crystal & space group & case & method & mean nearest-neighbor separation [Å] & slab thickness between the outermost nuclei [Å] & separation of the closest pair of atoms [Å] \\
\hline
NiPtGeSi (010) & Pmc2$_1$ & film thickness 6.0 Å & PBE & 2.353 & 4.521 & 2.317 \\